FePd2 (space group Immm) by r2SCAN meta-GGA → d ln M/d ln V 0.26, bulk modulus 169 GPa